DFT results

r2SCAN gives La2InSbO7 in Imma (300 K) a frequency below which phonons contribute 50% of κL in 100 nm grains of 76 1/cm and a frequency below which phonons contribute 90% of κL in 100 nm grains of 240 1/cm.